Computed values

Task: estimate the r²SCAN result for an O atom (bonded to 3 In and 1 Ga; 3.37 Å from the defect) at interstitial H (charge -1; as a hydroxyl; nearest metals In at 2.6 Å, In at 2.6 Å, Ga at 2.7 Å, In at 2.7 Å and Ga at 3.0 Å) in amorphous In-Ga-Zn oxide (In:Ga:Zn = 3:2:1) (remark: not checked against measurements; a learned potential made the glass; it may ionize in a larger cell; metals trap two of the electrons, and in HSE06 such forms are almost never as stable as charge +1; without the cell's charged background, about 0.2 eV higher per unit of positive charge; with the core hole its sign may differ).
Answer: initial-state chemical shift of the O 1s binding energy from its mean in the defect-free film -0.14 eV and initial-state chemical shift of the O 1s XPS binding energy from the same atom's defect-free value 0.10 eV

Task: estimate the r²SCAN result for the oxygen vacancy with added hydrogen near the interface between Si4O5N2 and (001) silicon (d_int = 0.6 Å (in a-Si4O5N2, from interface #1)) (remark: one site in one model; this method missed its lab check).
Answer: Si-H bond length, charge state 0 1.471 Å, harmonic Si-H stretch frequency at charge 0 2260 cm⁻¹, Si-H stretching-mode wavenumber including anharmonicity, charge state 0 2182 cm⁻¹, harmonic Si–deuterium stretch wavenumber, q = 0 1626 cm⁻¹ and anharmonic fundamental Si–²H stretch wavenumber, charge state 0 1586 cm⁻¹

Q: What does ωB97X-D3(BJ) give for the complex between the products Nb(CH3O)4(HCOO) and CH3OH of the gas-phase Nb(CH3O)5 + HCOOH protolysis (multiplicity = 1)?
A: The H–O distance (bond formed in the reaction) is 1.01 Å and the hydrogen-oxygen bond order from Mayer analysis for the bond that the reaction forms is 0.81.

Q: What does DD-PBE0 on HSE06 geometries give for a Zr substitutional (Zr(C)) in C [Fd-3m, No. 227] (charge +1, spin 1/2, about Cs symmetry, nucleus: C with 3 C at 1.46 to 1.53 Å and 1 Zr at 1.90 Å, with the most spin, mean of 2 alike)?
A: The ¹³C isotropic hyperfine parameter a_iso is 30.1 MHz, the dipolar ¹³C hyperfine coupling constant T (A∥ = a_iso + 2T) is 30.7 MHz and the ∫(ρ↑ − ρ↓) dV over the atom's Voronoi cell is 0.239 electrons.

Task: estimate the r²SCAN result for an O atom (bonded to 4 In; 1.74 Å from the defect) at interstitial H (charge +1; as a hydroxyl; nearest metals In at 2.6 Å, In at 2.6 Å, In at 2.6 Å, In at 2.7 Å and In at 2.8 Å) in amorphous In2O3 (remark: such values missed their lab check; a learned potential made the glass).
Answer: ¹⁷O quadrupolar coupling constant C_Q 3.11 MHz and electric field gradient asymmetry parameter 0.66

Q: What does harmonic transition-state theory on rev-vdW-DF2 give for HCOOH* → CHOH* + O* on Rh(111) already carrying 3.0 × 10¹⁴ CH2CHCH2/cm² (surface cell area 1.01 nm²) (remark: this method missed its lab check on clean surfaces' barriers)?
A: The base-10 logarithm of the forward reaction rate constant in s⁻¹ at 200 °C is 2.4, the base-10 logarithm of the forward reaction rate constant in s⁻¹ at 300 °C is 4.1 and the base-10 logarithm of the forward reaction rate constant in s⁻¹ at 400 °C is 5.3.

Task: estimate the HSE06 on r²SCAN+rVV10 geometries result for monoclinic (P21/c) ZrO2 with N on 1.56% of the anion sites and H on 1.56% of the anion sites (stress-free, Zr32O62NH cell) (remark: not checked against measurements).
Answer: energy relative to the polar orthorhombic Pca2_1 phase -70.2 meV per formula unit

Task: estimate the r²SCAN result for Sb on N's site in wurtzite AlN [P63mc] (net spin 0 μB at charge +4 and 1 μB at charge +3, in a metastable form at charge +3) (remark: one charge is never the lowest (negative U); the spin is unsure; a lower electronic state was found; an unsure charge correction; one charge would lose its carrier to a band; such barriers missed their lab check, and real ones can be far lower).
Answer: hole capture barrier Eb (classical, CCD, initial charge state q = +3) 0.33 eV and Marcus barrier for valence-band hole capture by the +3 charge state 0.33 eV

Task: estimate the r²SCAN+rVV10 result for a C atom (in C2H6N; bonded to 3 H and N; one of 2 alike) of reacted ZrCp(NMe2)3 (split into C9H17N2Zr (on Si and Ti) and C2H6N (on Ti)) on bare TiSi2 (001) substrate (C54 phase) (at a coverage of 0.64/nm²) (remark: the thin slab distorts; the surface is metastable, as it has a lower form; other products may be lower).
Answer: length of the shortest carbon–hydrogen bond 1.09 Å, d_max(C–H) 1.10 Å, internuclear distance of the carbon-nitrogen bond 1.46 Å and height relative to the topmost heavy atom of the surface before adsorption 2.9 Å

Task: estimate the ωB97M-V//r²SCAN+rVV10 result for the ligand transfer O* + PCl3 → O-PCl2* + Cl*, which hands Cl to a top Zr atom (originally bonded to 6 O) on uncovered monoclinic ZrO2 (-111) (1.33 nm² surface cell) (remark: not checked against measurements; a higher saddle may lie on the way; a lower path may exist; other bonds change too; the saddle may be that of another motion).
Answer: forward activation barrier from an intermediate state 1.43 eV, TS energy relative to separated reactants 0.30 eV, activation energy of the reverse reaction, measured from an intermediate 3.57 eV and effective barrier, defined as the largest rise from any state to a later state 1.43 eV

Task: estimate the r²SCAN ΔSCF on r²SCAN+rVV10 geometries result for a W atom (in F5W; bonded to 5 F, and to O of the surface) of the adsorbed product of the step O-H* + WF6 → O-WF5* + HF on SiO2(10-10) (α-quartz) hydroxylated with 7.6 vicinal silanols per nm² (at a coverage of 0.76/nm²) (remark: not checked against measurements; the product may have lower forms; less sure for a transition metal in a compound).
Answer: W 4f7/2 initial-state shift vs. W bound to 6 F in WF6(g) -0.52 eV

Task: estimate the HSE result for interstitial Co (Co(i)) in c-BN (in the lowest-energy configuration along its migration path) (remark: a rival form or path lies close; not checked against measurements).
Answer: isotropic elastic dipole in charge state +1 with the Fermi level at the VBM (positive for lattice expansion) 34.9 eV

Task: estimate the HSE result for Pd substituting for Ti (Pd(Ti)) in rutile (TiO2) (charge -2, spin 1, about D2h symmetry, nucleus: O with 2 Ti at 1.86 Å and 1 Pd at 2.10 Å, 2.1 Å from the atom with the most spin, mean of 2 alike).
Answer: ¹⁷O principal hyperfine coupling constant (smallest in magnitude) -35.1 MHz, oxygen-17 hyperfine interaction tensor eigenvalue with the middle absolute value -35.4 MHz, oxygen-17 hyperfine interaction tensor eigenvalue farthest from zero -45.4 MHz and core-polarization contribution to the ¹⁷O isotropic hyperfine coupling constant 1.97 MHz

Task: estimate the PBE0-D3(BJ)/SMD//B3LYP-D4 with no outer waters result for the aqueous equilibrium [MoO2(C6H4O2)(OH)(H2O)]⁻ + C6H6O2 ⇌ [MoO2(C6H4O2)(C6H5O2)(H2O)]⁻ + H2O (ligand, in any protonation state: catecholate) (remark: not checked against measurements, and ωB97M-V/SMD's mean absolute error on binding constants is 9.3 log units).
Answer: log Keq at 25 °C 0.8

Q: What does r²SCAN with semicore states give for an O atom (bonded to 1 In and 2 Ga at 1.85 to 2.11 Å) (the higher in coupling of 2 such) in amorphous In-Ga-Zn oxide (In:Ga:Zn = 1:4:1) (defect-free, quenched sample 7) (remark: such values missed their lab check; a learned potential made the glass)?
A: The ¹⁷O quadrupolar coupling constant C_Q is 5.60 MHz.

Q: What does r²SCAN ΔSCF on r²SCAN+rVV10 geometries give for an S atom (bonded to 2 H, and to Cu of the surface) of intact adsorbed H2S on pristine Cu(100) (at a coverage of 0.99/nm²) (remark: not checked against measurements)?
A: The XPS chemical shift of S 2p3/2 vs. S bonded to 2 H in H2S(g) (adsorbate-free surface work function added) is -1.46 eV, the initial-state S 2p3/2 binding energy shift (vs. S bound to 2 H in gaseous H2S, work function of the adsorbate-free surface added) is 1.88 eV and the final-state (FS) term of the S 2p3/2 CLS (ref. S bound to 2 H in H2S gas, adsorbate-free surface WF added) is -3.34 eV.

Q: What does r²SCAN+rVV10 give for the band of the Si-N stretch of NH2 bonded to Si (2 modes per cell) at the reacting site after the step N-H* + Hf(NMe2)4 → N-Hf(NMe2)3* + HNMe2 on amorphous Si3N4 with 4.3 NH2 and 4.3 NH per nm² (1.2 nm² cell) (remark: such values missed their lab check in r2SCAN+rVV10; one small patch, and a learned potential made the glass; the product may have lower forms)?
A: The lowest harmonic normal-mode frequency within the band is 819 cm⁻¹ and the highest harmonic frequency in the band is 826 cm⁻¹.

Task: estimate the r²SCAN+rVV10 result for the reaction Si-O + HF → Si-F + H-O of one molecule with one Si-O bond in amorphous phase of La2Si2O7 (at one 1.61 Å bond picked as typical, with the attacked Si bonded to 4 O, and the leaving O to 1 Si and 3 La at angles of 94°, 96° and 145° to the bond, with the molecule beside it, before it reacts) (remark: a learned potential made the glass; other bonds change too).
Answer: leaving-group distance d(Si–O_lg) at the attacked Si 1.61 Å, Si(attacked)–F(molecule) distance 3.62 Å, F(molecule)–H(transferred) distance 1.04 Å and internuclear distance r from the migrating H to the leaving-group O 3.20 Å

Q: What does harmonic transition-state theory on RPBE//rev-vdW-DF2 give for the reaction Hf(CH3)* + H* → Hf* + CH4* on Hf/N-terminated HfN(100) (remark: the saddle is only one stage's, and another may be higher; DFT didn't follow the whole path)?
A: The lg(k_rev/s⁻¹) at 300 °C, site-normalised, unit coverages is 11.2.

Q: What does LAK on r²SCAN geometries give for a Ga atom (bonded to 4 O; 3.42 Å from the defect) at an O vacancy (charge +2; the missing O was bonded to 4 Ga; nearest metals Ga at 2.1 Å, Ga at 2.1 Å, Ga at 2.3 Å, Ga at 2.4 Å and Ga at 3.1 Å) in Ga2O3 (amorphous) (remark: such values missed their lab check; a learned potential made the glass)?
A: The C_Q(⁷¹Ga) is 12.3 MHz.

Task: estimate the HSE06 on r²SCAN+rVV10 geometries result for tetragonal (P42/nmc) Hf0.5Zr0.5O2 co-doped with 3.12 at.% Ge and 3.12 at.% Ti (cation basis) (0 GPa, Hf15Zr15GeTiO64 quasirandom supercell, single configuration) (remark: not checked against measurements).
Answer: computed bandgap (counting any defect levels) 5.1 eV

Task: estimate the HSE06 ΔSCF on r²SCAN+rVV10 geometries result for a surface F atom (bonded to Hf, and to Hf of the adsorbate; level with the adsorbate-free surface's top heavy atom; one of 2 alike) beside intact adsorbed HfI4 on F-terminated m-HfO2(-111) (18.3 F nm⁻²) (at a coverage of 0.76/nm²) (remark: its lab check passed, but had no case like this; the surface is metastable, as it has a lower form; at best metastable, as a reacted form is lower; a bond of the surface opens).
Answer: F 1s core-level binding energy (CLBE, from the surface's pre-adsorption vacuum level, aligned to one measured peak) 692.06 eV

Task: estimate the ωB97M-V with measured sublimation enthalpies and rev-vdW-DF2's formation energy of the solid result for the reaction Ni(Me-amd)2(g) + 2 SiH2I2(g) → NiSi(s) + 2 CH3NC(CH3)NCH2(g) + SiI4(g) + 3 H2(g) (Me-amd: N,N'-dimethylacetamidinate) (remark: this method missed its lab check).
Answer: 298 K reaction enthalpy 0.25 eV

Task: estimate the LDA result for magnesium- and silicon-codoped wurtzite AlN, with 16.7% and 16.7% of cation sites occupied, respectively ((0001)-oriented film at +1% epitaxial strain, biaxial, one Al32Mg8Si8N48 special quasirandom structure, uniform switching through the hexagonal layered (h-BN-type) phase) (remark: not checked against measurements).
Answer: energy barrier for polarization reversal 329.7 meV per formula unit, energy of the switched state referenced to the as-built state, dopants staying on the same sites 0.7 meV per formula unit and spontaneous polarisation along c, taken as half the switched charge 130.5 μC/cm2